| formula | space group | theory | remark | ΔH$_{mix}$ relative to Hf$_{4}$FeZn (P4/mmm) and Hf$_{4}$CoZn (P4/mmm) [meV/atom] |
|---|---|---|---|---|
| Hf$_{8}$FeCoZn$_{2}$ | I4/mmm, No. 139 | r²SCAN | doubtful: the cells may be in different spin or electronic states, so their differences needn't come from the stated change | -8.983 |